4H-SiC, substitutional Ir on the Si site, polytype: 4H, site: Si (hexagonal), charge: +1 e / GGA-PBEsol (remark: from a small supercell, whose images affect the defect strongly; the force constants are rough) / on-site force constant of Ir along the softest direction 22.6 eV/Å² / intermediate principal value of the onsite force-constant tensor Φ_ii of the iridium atom 22.6 eV/Å² / Ir self-force constant along the stiffest principal axis 23.1 eV/Å²